crystal & theory & remark & transition-state Ti–C bond length for the bond being broken [angstrom] & ΔZPE‡ (forward) [eV] \\
\hline
decomposition of surface-bound Ti(CH$_{2}$) to Ti* and CH$_{2}$* on Si/Ti-terminated Ti$_{5}$Si$_{3}$ (0001) & rev-vdW-DF2 & the saddle has no imaginary mode on a rigid slab; the program warned about an electronic state & 2.86 & 0.00 \\